Computed values

the gas-phase oxidative addition Ru(CO)4 + Si2H6 → Ru(SiH3)2(CO)4 | ωB97X-D3(BJ) | interatomic distance across the former Si–Si bond in the product: 3.15 angstrom | Mayer bond order of the broken Si–Si bond in the product: 0.07 | d(Ru–Si) of the new bond in the product: 2.45 angstrom | Mayer bond index for the Ru-Si bond formed in the product: 0.79 | partial charge on the product's ruthenium atom (Hirshfeld scheme): 0.16 e
polar orthorhombic (Pca21) ZrO2 with Si on 6.25% of the cation sites, stress-free, one quasi-random Zr30Si2O64 cell, uniform polarization reversal with the polar and spacer layers swapping roles | r2SCAN+rVV10 | average anion displacement during polarization switching, measured against the cations: 0.430 angstrom | path-averaged effective charge of an anion: -1.95 e
amorphous HfO2 with 6.7 OH per nm², tetrakis(dimethylamido)hafnium adsorbed on a full inhibitor layer of methoxytrimethylsilane (bound by SiMe3(OMe) + H* → SiC3H9* + CH4O; 2.5 per nm²), 1.19 nm² cell | transition-state theory on r2SCAN+rVV10 (remark: not checked against measurements; one patch of a glass that a learned potential made; with estimated vibrations) | Arrhenius activation energy of molecular desorption at 250 °C: 0.78 eV | log10 of the prefactor of molecular desorption in s⁻¹ at 250 °C: 19.1 | log10 k_des (k_des in s⁻¹) for desorption of the intact molecule at 150 °C: 9.8 | log10 k_des (k_des in s⁻¹) for desorption of the intact molecule at 250 °C: 11.6 | log10 k_des (k_des in s⁻¹) for desorption of the intact molecule at 350 °C: 12.8
lutetium monosilicide (LuSi) in Cmcm | RPBE (remark: not checked against measurements) | ballistic-limit conductance per cross-sectional area, current crossing the (001) plane: 0.751 ×10¹⁵ S/m² | ballistic-limit conductance per cross-sectional area, current crossing the (100) plane: 0.230 ×10¹⁵ S/m² | ballistic-limit conductance per cross-sectional area, current crossing the (010) plane: 0.300 ×10¹⁵ S/m² | ballistic-limit conductance per cross-sectional area, current crossing the (110) plane: 0.244 ×10¹⁵ S/m² | ballistic-limit conductance per cross-sectional area, current crossing the (101) plane: 0.581 ×10¹⁵ S/m² | ballistic-limit conductance per cross-sectional area, current crossing the (011) plane: 0.710 ×10¹⁵ S/m²
hydrogen-covered (110) surface of silicon, reaction GaCH3(g) + H* → GaH(CH3)* (insertion in a surface bond) at a surface Si atom, 1.25 nm² supercell | r2SCAN+rVV10 (remark: not checked against measurements) | initial-state adsorption energy ΔE_ads (negative if energetically favourable): -0.34 eV | final-state energy referenced to the separated reactants: -1.36 eV
formation of SiH2CH3* and H* from adsorbed SiH3CH3 on (010)-oriented ScSi with Sc/Si surface termination (Miller indices for c < a < b) | optB88-vdW//rev-vdW-DF2 (remark: the same calculation in rev-vdW-DF2 missed its lab check) | barrier height from the adsorbed reactant to the transition state: 0.20 eV | transition-state energy referenced to the vapor-phase reactant: -0.93 eV
perovskite SrTiO3, (110) film clamped to the lattice of SrVO3, space group Imma | LDA (remark: not checked against measurements) | deformation energy vs. the unstressed lattice: 48.9 meV per formula unit | mean biaxial stress (negative if compressive): -7.4 GPa | in-plane biaxial strain (tensile positive): -2.01 %
bare Mo(110), (dimethylamino)trimethylsilane adsorbed, 1.12 nm² cell | RPBE//r2SCAN+rVV10 (remark: not checked against measurements) | molecular adsorption energy (negative if bound): 0.55 eV
gas-phase ion-pair dissociation e⁻ + RhOBr2 → RhBr2⁺ + O⁻ + e⁻ | ωB97M-V//ωB97X-D3(BJ) (remark: not checked against measurements; unsure, as CCSD(T) disagrees; a ground state's spin is unsure) | 0 K thermochemical threshold energy: 11.44 eV
gas-phase ion-pair dissociation e⁻ + CF2ClI → CF2I⁺ + Cl⁻ + e⁻ | PBE0-D3(BJ)//ωB97X-D3(BJ) (remark: not checked against measurements) | 0 K thermochemical threshold energy: 7.92 eV
a-SiO2 with a surface OH coverage of 4.1 per nm², reaction [C4H10O2Si]H* + Ru(EtCp)2 → [C4H10O2Si]Ru(EtCp)* + EtCpH (Ru(EtCp)2 = bis(ethylcyclopentadienyl)ruthenium) at a full inhibitor layer of butyltrihydroxysilane (bound by Si(nBu)(OH)3 + H* → SiC4H11O2* + H2O; 2.8 per nm²), less one molecule per cell,, surface cell area 1.45 nm², p = 10 Pa | transition-state theory on ωB97M-V//r2SCAN+rVV10 (remark: not checked against measurements; an unconfirmed saddle; one patch of a glass that a learned potential made; the slab has a lower form; with estimated vibrations) | log k (base 10, k in s⁻¹) for the surface reaction from the adsorbed state at 250 °C: -11.7
unsupported 6-cation-layer (100) slab cleaved from ferroelectric o-HfO2 (Pca21), polar axis c, 1×2 cell, bare, doped with 1 Ti for Hf per 51 Å² cell, dopants in the second cation layer | r2SCAN on r2SCAN+rVV10 geometries (remark: the same calculation in r2SCAN+rVV10 missed its lab check; the doped film is only metastable with the dopants in the middle) | segregation energy ΔE_seg with respect to the slab's middle layers (negative values favour segregation): -0.104 eV per Ti
bilayer of a-ZrO2 on top of a-Al2O3, Zr atom (bonded to 5 O at 1.99 to 2.32 Å; 2.3 Å from the defect's centre; 2.0 Å into the amorphous ZrO2 from the interface) at an O vacancy (charge +2; 3.1 Å into the amorphous ZrO2 from the interface) in a stack | HSE06 ΔSCF (remark: atoms' shifts narrowly missed their lab check; one small model of the interface; includes a wider rearrangement of the stack) | Zr 3d XPS peak shift toward higher binding energy from the average position inside the amorphous ZrO2 before the defect is introduced: 0.99 eV
clean (110) facet of W, reaction HfI4 → HfI3* + I* at a full inhibitor layer of 3-hexyne (bound by hexyne → C6H9* + ½ H2; 3.4 per nm²), less one molecule per cell,, surface cell area 1.48 nm², p = 10 Pa | transition-state theory on r2SCAN+rVV10 (remark: not checked against measurements; an unconfirmed saddle; with estimated vibrations) | log10 of the site-normalised net rate (s⁻¹) at 150 °C, parallel reactions not considered: 4.0 | log10 of the site-normalised net rate (s⁻¹) at 250 °C, parallel reactions not considered: 3.9 | log10 of the site-normalised net rate (s⁻¹) at 350 °C, parallel reactions not considered: 3.9
Lu3Pd2Ga9 in Immm, r2SCAN structure, axes a < b < c | LAK + Boltzmann transport with a constant relaxation time (remark: the same calculation in r2SCAN missed its lab check on Hall coefficients for a constant mean free path; a component's sign depends on the scattering that is assumed) | initial slope dρ_H/dB of the ordinary Hall resistivity for B ∥ a at 295 K (negative if electron-like): 8.18 ×10⁻¹⁰ m³/C | weak-field ordinary Hall coefficient at 295 K with the magnetic field along the b axis: 6.11 ×10⁻¹⁰ m³/C | 295 K low-field ordinary Hall coefficient (B along c, electrons negative, holes positive): 4.64 ×10⁻¹⁰ m³/C | ordinary RH at 295 K (low-field limit, directional average, negative if electron-like): 6.31 ×10⁻¹⁰ m³/C
amorphous Al2O3 with 7.2 OH per nm², inhibitor layer of hexafluoroacetylacetone (enol) (bound by Hhfac + OH* → C5HO2F6* + H2O), 1.11 nm² cell | r2SCAN+rVV10 (remark: this method missed its lab check on layers' densities and losses; one patch of a glass that a learned potential made; the slab has a lower form) | coverage at saturation, defined by site exhaustion or by further molecules gaining over 1.0 eV less than the first: 2.7 molecules per nm²
β-Si3N4(0001) surface terminated with 6.0 NH2 and 6.0 NH per nm², band of the Si-N stretch of NH2 bonded to Mo and Si (mixed with the motion of the slab's own bonds; one mode per cell) at the reacting site after the step Mo(CO)6 → Mo(CO)5* + CO, cell area 1.5 nm² | rev-vdW-DF2 (remark: not checked against measurements; the product may have lower forms) | IR band intensity per simulation cell (electric field along the surface normal): 69 km/mol
loss of one H atom from adsorbed SiHCl3 to the surface, forming SiCl3* and H*, on Si-terminated TiSi2 (C54) (111) | harmonic transition-state theory on optB88-vdW//rev-vdW-DF2 (remark: the same calculation in rev-vdW-DF2 missed its lab check on barriers; an earlier saddle may be higher; only an estimate, as no saddle converged) | log10 of the reverse rate coefficient in s⁻¹ per surface site at 300 °C, for unit coverages of the reacting species: 6.5 | log10 of the reactive sticking probability at 300 °C: -0.5
H interstitial near where Al2O3 meets the (0001) face of GaN, in a-Al2O3, 0.6 Å from interface 1 with the Ga face (0001) of GaN, relaxed with 1 O bond(s) at charge +1 and 1 Al bond(s) at charge -1 | HSE06 (remark: one site in one model; its depth differs with its charge; this method missed its lab check; includes rebonding) | offset ΔQ of the potential energy minima in the configuration coordinate diagram, +1/-1: 6.9 amu^½ Å
clean (0001) facet of Ru, WCl5 adsorbed, surface cell area 1.01 nm², p = 10 Pa | transition-state theory on optB88-vdW//r2SCAN+rVV10 (remark: not checked against measurements) | log10 of the fractional coverage of physisorbed or chemisorbed intact molecules in equilibrium with the gas at 250 °C, not counting reactions: 0.0
magnesium monoxide (MgO) in Fm-3m, S-for-O substitution (S_O), neutral charge state | HSE06 | shortest S–Mg distance around S (×6): 2.26 angstrom | S–Mg bond-stretching force constant (6 nearest Mg neighbours): 8.5 eV/Å²
4H-carborundum in P6_3mc, Si vacancy neighboring a P-for-Si substitution (V_Si–P_Si), 4H polytype, charge -1, spin 1, on the hexagonal site of Si and the quasi-cubic site of Si, about Cs symmetry, nucleus: P with 4 C at 1.69 to 1.86 Å, part of the defect, 3.73 Å from the atom with the most spin | PBEsol on HSE06 geometries (remark: the isotropic part lacks core polarization; in a test radical the isotropic part was over 25% off the all-electron value) | ³¹P Fermi contact hyperfine constant: -2.13 MHz | dipolar ³¹P hyperfine coupling T (A∥ = A_iso + 2T): 0.49 MHz
I in place of one Pt atom in the top plane of the Pt(111) surface, I relaxes off the site | rev-vdW-DF2 (remark: this method missed its lab check on pure metals) | formation energy of substitutional I on the Pt site relative to HI(g) − 1/2 H2(g) and Pt(s): -0.98 eV | E_seg (vs. equivalent site 4.6 Å deep, negative when this site is preferred): -2.93 eV
one H2 molecule on free-standing monolayer h-BN with a single B vacancy, in its physisorption well | rev-vdW-DF2 on r2SCAN+rVV10 geometries (remark: the molecule can also react with the sheet) | net spin magnetic moment μs: 1 μB | size of the largest atomic moment that opposes the main one (in its PAW sphere): 0.38 μB | size of the largest atomic moment (in its PAW sphere): 0.52 μB